{"compound": "ruthenium (0001) bearing a complete H adlayer in the fcc positions", "system": "surface Ru atom (bonded to 4 H and 9 Ru, and to Si of the adsorbate; 0.3 Å above the adsorbate-free surface's top heavy atom; one of 2 alike) beside intact adsorbed SiH3(NMe2), at a coverage of 0.99/nm²", "method": "RPBE ΔSCF on r2SCAN+rVV10 geometries", "remark": "its lab check passed, but had no case like this", "Ru 3d5/2 binding energy (referenced to the Fermi level, calibrated to one measured line) [eV]": 279.97, "Ru 3d5/2 BE shift from the substrate signal [eV]": -0.02}